Computed values

| compound | symmetry | functional | calculated band gap [eV] |
|---|---|---|---|
| YMgAlSe4 | Imma | HSE06 | 1.40 |